LAK on r2SCAN geometries gives an H atom (neighbours Zn at 1.70 Å (which has 5 O), In at 2.07 Å (4 O), In at 2.43 Å (5 O); nearest O at 2.40 and 2.41 Å) with the most spin in its sphere at interstitial H (charge 0; as H on metal; nearest metals Zn at 1.7 Å, In at 2.1 Å, In at 2.4 Å, In at 3.0 Å and In at 3.3 Å) in a-In-Zn-O (cation ratio In:Zn = 1:1) (remark: a learned potential made the glass; the structure isn't a minimum in HSE06; this form is never the stable one in HSE06) a s-projected atomic spin population (PAW sphere) of 0.152 electrons.
DFT (r2SCAN) gives interstitial O in a non-crystalline In-Ga-Zn mixed oxide (In:Ga:Zn = 3:2:1 by moles of metal) (at a site where it rests at charge 0 as a peroxide ion, with O bonded to Ga at 1.93 Å, In at 2.28 Å, and O bonded to In at 2.25 Å) (remark: a learned potential made the glass; not checked against measurements, and a related check on crystals missed; a single hole may be bound too weakly; one site in one model; includes a lasting rearrangement of the glass; a lower form of another sort isn't counted) a (-1/0) defect level below the bottom of the conduction band of -0.13 eV and a (-1/0) defect level above the top of the valence band of 1.57 eV.
HISS gives trivalent Si center back-bonded to two Si atoms and one O atom near the interface of Si(001)/SiO<sub>2</sub>/HfO<sub>2</sub> (0.6 Å into the Si from interface 1, the upper (001) face of Si against SiO2, total charge 0, reaction: Si-H + H2O → Si-OH + H2) (remark: one path at one site in one model; not checked against measurements) a transition-state energy E<sub>TS</sub> referenced to the isolated neutral passivated dangling bond and H<sub>2</sub>O(g) of 2.02 eV.
DFT (r2SCAN) predicts that ZrO<sub>2</sub>:Sn (Pca2₁, Sn on 3.12% of cation sites) (zero external stress, single Zr<sub>31</sub>SnO<sub>64</sub> SQS cell, concerted ferroelectric switching by O migration across the cation layers via Pbcm) (remark: the same calculation in r2SCAN+rVV10 missed its lab check; real films switch at far lower fields) has an intrinsic coercive field for forward switching, from the steepest slope of the energy path of 14.4 MV/cm and a backward intrinsic coercive field (maximum-slope estimate from the switching path) of 14.4 MV/cm.
rev-vdW-DF2 predicts that subsurface O migration toward the (111) surface of Ir (absorbed O (up to 2.15 Å deep) to adsorbed, each in its lowest-energy site, 1.7 atoms/nm²) has an overall activation barrier E<sub>a</sub> (not ZPE-corrected) of 0.08 eV, a barrier zero-point correction ΔZPE of -0.02 eV and a pre-exponential factor at 300 °C of 7.1e+12 s⁻¹.
rev-vdW-DF2 gives CH3C(CH)CHC(CH)CH3 adsorbed on Ru(10-15) a net charge of the adsorbed species by Bader analysis of -0.72 e, a Δφ on adsorption at 1.35 nm² per adsorbate of -0.53 eV and a maximum harmonic vibrational wavenumber of the adsorbate of 3032 cm⁻¹.
RPBE//rev-vdW-DF2 predicts that CH<sub>3</sub>N(a) → CH<sub>2</sub>N(a) + H(a) on CoSi(100)-Co/Si has an energy barrier for the surface reaction from the adsorbed initial state of 0.78 eV.
PBEsol on r2SCAN+rVV10 geometries gives the 180° domain wall on (010) in polar orthorhombic (Pca21) Hf<sub>0.889</sub>La<sub>0.056</sub>Ta<sub>0.056</sub>O<sub>2</sub> (no phase flip of the tetragonal pattern, polar layers coincident across the wall, a single random decoration of 216 lattice sites) (remark: not checked against measurements; a layer may have turned towards the monoclinic phase) a σ<sub>DW</sub> of 303 mJ/m².
PBEsol on r2SCAN geometries predicts that an interstitial Mn atom (Mn<sub>i</sub>) in Ta (Im-3m) (remark: not checked against measurements) has a heat of solution of Mn from bulk manganese of 3.10 eV.
r2SCAN+rVV10 predicts that polar orthorhombic (Pca21) Hf0.5Zr0.5O2 with Dy on 18.8% of the cation sites and compensating vacancies on 4.69% of the O sites (stress-free, one quasi-random Hf13Zr13Dy6O61 cell) (remark: the polar phase is strongly distorted; a more distorted form of the stress-free polar phase is lower) has a density of 8.200 g/cm3 and an effective polar-mode frequency of 264 cm⁻¹.
r2SCAN + Landauer transport gives Sn occupying Al sites at a symmetric tilt boundary in CsCl-type NiAl (Σ = 5, boundary plane (310), tilt axis [001]) (segregant areal density 1.29 nm^-2) (remark: this method missed its lab check on pure metals' clean boundaries; may not be converged) an excess specific resistance relative to the clean boundary of 0.039 fΩ m², a RA of 0.614 fΩ m², a mean electron reflection probability of 38.1 % and a Landauer–Büttiker conductance per unit area of 0.6198 ×10¹⁵ S/m².
DD-r2SCAN predicts that Ca on Ga's site in wurtzite GaN (P63mc) (in its lowest form at each charge) (remark: not checked against measurements) has a lowest principal value of the defect elastic dipole, q = +1, Fermi energy at the valence-band maximum (expansion positive) of 12.5 eV, a second-largest principal value of the elastic dipole tensor P<sub>ij</sub> at q = +1 with the Fermi level at the valence band edge (positive sign for expansion) of 17.5 eV and a maximum eigenvalue of the elastic dipole tensor P<sub>ij</sub> for q = +1 and E<sub>F</sub> = E<sub>VBM</sub> (positive = expansive) of 17.8 eV.
rev-vdW-DF2//r2SCAN+rVV10 predicts that the reaction O-H* + Ru(tmm)(CO)3 → O-Ru(CO)3(tmm·H)* (Ru(tmm)(CO)3 = tricarbonyl(trimethylenemethane)ruthenium) at a full inhibitor layer of butanethiol (bound by BuSH + OH* → C4H9S* + H2O; 2.7 per nm²), less one molecule per cell, on a-TiO<sub>2</sub> slab with 4.1 surface OH per nm² (1.46 nm² periodic slab model) (remark: not checked against measurements; one patch of a glass that a learned potential made) has a ΔE‡ relative to the separated reactants of 0.54 eV, an activation energy E<sub>a</sub> referenced to the adsorbed state of 1.07 eV, a shift of the transition-state energy by the inhibitor, inhibited less uninhibited surface, each at its best site of 0.19 eV and a ΔE<sub>rxn</sub> (separated reactants → adsorbed products) of -0.70 eV.
harmonic transition-state theory on r2SCAN+rVV10//rev-vdW-DF2 gives the reaction Mo(EtCp)* + O* → Mo(cyclo[C(CHCH3)CHCHCHCH])* + OH* on Mo(110) (remark: the same calculation in rev-vdW-DF2 missed its lab check on barriers; the barrier may be too low, as DFT didn't follow the whole path) a log10 of the forward rate constant in s⁻¹ at 200 °C, per site at unit coverages of -4.2, a log10 of the forward rate constant in s⁻¹ at 300 °C, per site at unit coverages of -1.3, a log10 of the forward rate constant in s⁻¹ at 400 °C, per site at unit coverages of 0.7 and a lg(k<sub>rev</sub>/s⁻¹) at 300 °C, site-normalised, unit coverages of 2.5.
detailed balance with unit sticking on r2SCAN+rVV10//rev-vdW-DF2 gives SiI<sub>3</sub>OCH(CH<sub>2</sub>N(CH<sub>3</sub>)<sub>2</sub>)(CH<sub>3</sub>) adsorbed on Si-terminated NiSi<sub>2</sub>(111) (remark: the same calculation in rev-vdW-DF2 missed its lab check on binding energies) a log₁₀ of the desorption rate coefficient in s⁻¹ at 200 °C of 5.1, a log₁₀ of the desorption rate coefficient in s⁻¹ at 300 °C of 7.6 and a log₁₀ of the desorption rate coefficient in s⁻¹ at 400 °C of 9.4.
r2SCAN ΔSCF on HSE06 geometries predicts that an Al atom (bonded to 5 O at 1.83 to 1.95 Å; 1.6 Å from the defect's centre; 0.1 Å into the amorphous ZrO2 from the interface) at an O vacancy (charge +2; 1.7 Å into the amorphous ZrO2 from the interface) in a stack of a-ZrO<sub>2</sub> on a-Al<sub>2</sub>O<sub>3</sub> (remark: atoms' shifts narrowly missed their lab check; one small model of the interface; includes a wider rearrangement of the stack; the frozen core made Al's shifts 12% off in test molecules) has an Al 2p CLS vs. the same atom with the defect absent of 0.24 eV.